Calculated properties

crystal & symmetry & system & functional & remark & lowest stable net charge [e] \\
\hline
zirconium dioxide (ZrO$_{2}$) & Pca2$_{1}$ & vanadium on the Zr site & DD-RSH-CAM & a charge may not be stable; the carriers may be the host's own; this method missed its lab check & -3 \\
2H-MoS2 & P63/mmc & Mn on Mo's site & r2SCAN+rVV10 with HSE06 band edges & a charge may not be stable; this method missed its lab check & -2 \\
zinc blende boron nitride & - & As interstitial & DD-RSH-CAM & a lower state may be missing; the guest may have taken a host atom's site; this method missed its lab check & -1 \\
α-silicon nitride & - & Er on the Si site, on the 6c site with 4 N neighbours at a mean 1.74 Å & DD-RSH-CAM & this method missed its lab check & -1 \\
3C-silicon carbide & F$\bar{4}$3m & In on the C site & DD-RSH-CAM & a further charge may be stable; this method missed its lab check & -1 \\